Calculated properties

Compound	Symmetry	System	Functional	Remark	Result	measured
amorphous In₂O₃	-	In atom (bonded to 5 O; 2.66 Å from the defect) at interstitial H (charge -1; as a hydroxyl; nearest metals In at 2.3 Å, In at 2.6 Å, In at 2.7 Å, In at 2.9 Å and In at 3.0 Å)	r2SCAN	not checked against measurements; a learned potential made the glass; metals trap two of the electrons, and in HSE06 such forms are almost never as stable as charge +1; includes a lasting rearrangement of the glass; without the cell's charged background, about 0.2 eV higher per unit of positive charge; with the core hole its sign may differ	initial-state In 1s core-level shift (CLS) from the mean In binding energy in the defect-free film 0.46 eV; In 1s BE shift (initial state only, same atom, defective minus pristine) 0.11 eV	-
Si₂H₆_ad → SiH₃SiH₂_ad + H_ad on RhSi(011) (MnP-type, Si-terminated, axes b < a < c)	-	-	rev-vdW-DF2	this method missed its lab check; further bonds break past the saddle	transition-state energy relative to the adsorbed reactant 0.01 eV; transition-state energy referenced to the vapour-phase reactant -0.85 eV	-
Si dangling bond (three O back bonds) near the SiO₂/Si(001) interface (model 4)	-	3.3 Å into the amorphous SiO2 from interface 1, total charge 0, reaction: Si• + H2O → Si-OH + H	r2SCAN	one path at one site in one model; the bonds that change differ from those named; a higher saddle may be missing; only one step of a longer route, starting from an intermediate; only H's modes are counted; not checked against measurements	zero-point energy correction to the forward activation energy, with hydrogen -0.229 eV; zero-point correction to the forward migration or reaction barrier for ²H -0.162 eV; ZPVE correction to the reverse reaction barrier with H 0.014 eV; zero-point vibrational energy correction to the reverse activation barrier, deuterium isotope 0.010 eV; zero-point vibrational energy (ZPVE) correction to the energy of reaction, with H -0.243 eV; reaction-energy shift from zero-point motion for ²H -0.172 eV	-
bare Pt(111)	-	ordered monolayer of the phosphonic acid C12H11O3P (R-PO(OH)2 → RPO3H* + ½ H2, R = biphenyl-4-yl)	r²SCAN+rVV10 on rev-vdW-DF2 geometries	this kind of calculation missed its lab check; at one density or more, includes a rearrangement of the surface	surface coverage that minimizes the energy per molecule (out of 3.75, 4.28 and 5) 4.28 molecules/nm²	-
B1 PbSe	-	Ga_Pb	HSE06	-	shortest Ga–Se separation, defect charge +1 2.44 angstrom; Ga dopant offset from the lattice site at q = +1 0.70 angstrom	-
monoclinic (P21/c) ZrO2 with Sc on 12.5% of the cation sites and compensating vacancies on 3.12% of the O sites	-	clamped to the polar phase's (111) plane at +2% biaxial strain, in its own lowest orientation, one quasi-random Zr28Sc4O62 cell	r²SCAN+rVV10	-	cell volume normalized per cation site 33.99 Å3; σ_∥ (mean in-plane stress, tensile positive) -1.6 GPa	-
Si_1 on clean RuO₂(110)	-	-	RPBE	the same calculation in r2SCAN+rVV10 missed its lab check on barriers; the slab's magnetism may be an artefact	hopping barrier along the easiest diffusion direction 0.771 eV; hopping diffusion barrier along the second easiest direction 1.626 eV	-
amorphous In-Ga-Zn oxide (In:Ga:Zn = 3:2:1)	-	O atom (bonded to 3 Ga; 2.48 Å from the defect) at interstitial H (charge -1; as a hydroxyl; nearest metals Ga at 2.3 Å, Ga at 2.6 Å, Zn at 2.6 Å, Ga at 2.7 Å and In at 2.9 Å)	HSE06 on r²SCAN geometries	such values missed their lab check; a learned potential made the glass; it may ionize in a larger cell; metals trap two of the electrons, and in HSE06 such forms are almost never as stable as charge +1	¹⁷O C_Q 5.67 MHz	-
cubic GaAs	-	Si_As–Si_Ga complex, energetically preferred configuration in each charge state	HSE06	-	minimum principal component of the elastic dipole tensor for q = 0 (positive = expansive) -2.6 eV; intermediate eigenvalue of the elastic dipole tensor in charge state 0 (positive for lattice expansion) -2.3 eV; highest principal component of the elastic dipole tensor, P_max (charge state 0, positive for expansion of the host) -2.3 eV	-
HfZrO₄	Pc	Al_Hf–Si_Hf complex, polar orthorhombic phase, Hf and Zr in alternate (001) planes, charge 0, spin 1/2, about C1 symmetry, nucleus: O with 1 Hf at 2.05 Å, 1 Al at 2.08 Å, 1 Zr at 2.17 Å and 1 O at 2.19 Å, 2.19 Å from the atom with the most spin	HSE06	a lower, rearranged state exists	p contribution to the site's PAW-sphere spin magnetisation 0.237 electrons	-
α-quartz SiO₂	-	Hf_Si–Zr_Si complex, charge -1, spin 1/2, about C1 symmetry, nucleus: O with 1 Hf at 1.92 Å and 1 Zr at 1.98 Å, 1.98 Å from the atom with the most spin	HSE06	a lower, rearranged state exists	¹⁷O hyperfine coupling (A_xx + A_yy + A_zz)/3 -3.40 MHz; electron–nuclear dipolar coupling constant T for ¹⁷O (A∥ = A_iso + 2T) -10.1 MHz; ∫(ρ↑ − ρ↓) dV over the atom's Voronoi cell 0.081 electrons; net s-electron spin within the atom's projector augmented-wave sphere 0.001 electrons; p contribution to the site's PAW-sphere spin magnetisation 0.029 electrons	-
amorphous In-Zn oxide (In:Zn = 1:2)	-	In atom (bonded to 6 O; 3.80 Å from the defect) at interstitial H (charge -1; as H on metal; nearest metals Zn at 1.6 Å, In at 1.9 Å, Zn at 2.1 Å, Zn at 2.6 Å and Zn at 3.2 Å)	LAK on r²SCAN geometries	such values missed their lab check, which had only other elements; a learned potential made the glass; usually not the lowest form at this charge	¹¹⁵In quadrupole coupling C_Q (eQV_zz/h) 159 MHz	-
gaseous Mg(thf)(C5H5)2	-	from the C2/c crystal, 2 f.u. per primitive cell	rev-vdW-DF2	-	magnitude of the molecular dipole 6.13 D; lowest harmonic vibrational wavenumber 2 cm⁻¹; d_avg(Mg–O) 2.109 angstrom; d_avg(Mg–C) 2.427 angstrom	-
SiH₃SiHSiH₃/NbSi₂(101̄2) (Si termination, CH₃O precoverage 7.8 nm⁻²)	-	lateral cell area: 1.53 nm²	RPBE//rev-vdW-DF2	the same calculation in rev-vdW-DF2 missed its lab check on clean surfaces; the surface itself rearranges; the layer rearranges into a higher form than its reference, and a lower one may exist	formation energy relative to SiH₄(g) and H₂(g) 2.57 eV	-
zinc-blende InP	F-43m	Cr on In's site, net spin 2 μB at charge +1 and 3 μB at charge 0	DD-r²SCAN	may be a broken-symmetry spin state	(+/0) level relative to the valence band maximum 0.33 eV; (+/0) level's depth below the conduction band minimum 1.15 eV	InP (F-43m): defect level above the valence band 0.56 eV (for Cr, donor, Cr4+/Cr3+, temperature-dependent Hall effect), defect level above the valence band 0.56 eV (for Cr, donor, substitutional, temperature-dependent Hall effect)
C at the Σ5 (310)[001] symmetric tilt grain boundary in fcc Au	-	one solute atom per 0.54 nm²	PBEsol	the same calculation in r2SCAN missed its lab check	E_seg at the most stable segregation site, relative to an interstitial site in bulk Au (negative if bound) -1.01 eV	-
bare α-Al2O3(0001)	-	reaction Ti(OiPr)4 → Ti(OiPr)3* + OiPr* (dissociative adsorption), lateral cell size 1.37 nm²	r²SCAN+rVV10	-	length of the newly formed Ti–O bond in the product 2.10 angstrom; length of the newly formed O–Al bond in the product 1.73 angstrom	-
Mo₂C	Pbcn	Na_Mo, chemical potentials bounded by the elemental phases or spontaneous vacancy formation, competing compounds not considered	r2SCAN	not checked against measurements	dissolution energy of Na from bulk Na (Mo-rich) 2.38 eV; dissolution energy of Na from bulk Na (C-rich) 2.12 eV	-
wurtzite-structure GaN containing 16.7 at.% zinc and 16.7 at.% hafnium relative to total cations	-	(0001) thin film, +2% epitaxial strain, one Ga₃₂Zn₈Hf₈N₄₈ SQS supercell, lowest unconstrained path found for ferroelectric switching of 48 f.u.	r²SCAN+rVV10	-	V_TS per cation 24.80 Å3; c/a at the transition state 1.560; computed E_gap (at the transition state) 1.61 eV	-
interstitial O near the interface of ZrO2/SiO2 on Si(001)	-	2.3 Å into the amorphous SiO2 from interface 3, the second interface of SiO2 with ZrO2, bonded to 1 O + 1 Si at charge 0, Fermi level at the VBM of Si, against O2 molecules	HISS	one site in one model; not checked against measurements	ΔH_f (q = 0) 0.49 eV	-
SiH₂Cl₂(ads) → SiH₂Cl(ads) + Cl(ads) over EtCp-precovered (1.9 per nm²) Co/Si-terminated CoSi(100)	-	lateral cell area: 1.56 nm²	harmonic transition-state theory on r²SCAN+rVV10//rev-vdW-DF2	the same calculation in rev-vdW-DF2 missed its lab check on clean surfaces' barriers; it may split as it lands; the barrier may be too high, as the path starts above the reactants' lowest state; the slab's lower magnetic state isn't used	log10(k_f/s⁻¹) at 200 °C 5.0; log10(k_f/s⁻¹) at 300 °C 6.3; log10(k_f/s⁻¹) at 400 °C 7.3	-
the reaction Al(C2H5)3F* → Al(C2H5)2F* + C2H5* on Al/Ru-terminated RuAl(110)	-	-	harmonic transition-state theory on rev-vdW-DF2	this method missed its lab check on barriers; a bond is so stretched that an adsorbate may be little more than its pieces	log10(k_f/s⁻¹) at 200 °C 12.5; log10(k_f/s⁻¹) at 300 °C 12.6; log10(k_f/s⁻¹) at 400 °C 12.6	-
initially bare Al(110), then modified (added F: 2.2 per nm²)	-	recoil ejection of F from the surface, kick along the outward normal to the F atom, which has 1 F-Al bond to the surface and is outermost, 0.90 nm² cell at 0 K	r²SCAN molecular dynamics	this method missed its lab check on differences between elements' cohesive energies; from the kinematics of one elastic head-on hit from behind, so not a sputtering threshold	minimum incident He ion energy to reach the recoil threshold 11.6 eV; minimum incident Ne ion energy to reach the recoil threshold 6.65 eV; minimum incident Ar ion energy to reach the recoil threshold 7.61 eV; minimum incident Kr ion energy to reach the recoil threshold 11.0 eV; minimum incident Xe ion energy to reach the recoil threshold 15.0 eV; min. e-beam energy for threshold recoil 54.6 keV	-
HfO₂-on-SiO₂ dielectric stack on the (001) surface of silicon	-	O atom (bonded to 3 Hf at 2.03 to 2.17 Å; 5.2 Å from the defect's centre; 1.1 Å into the amorphous HfO2 from the SiO2/HfO2 interface nearest the channel's upper face) at an O vacancy (charge 0; 0.1 Å into the amorphous SiO2 from the SiO2/HfO2 interface nearest the channel's upper face) in a stack	PBEsol ΔSCF on HSE06 geometries	atoms' shifts narrowly missed their lab check; one small model of the interface; without the defect, a final state kept from drawing electrons into an empty level; a final state kept from drawing electrons into an empty level	O 1s CLS vs. the same atom with the defect absent 0.03 eV; ΔE_B^initial(O 1s) vs. the same atom without the defect 0.03 eV; final-state component of the O 1s CLS vs. the same atom in the defect-free cell 0.00 eV	-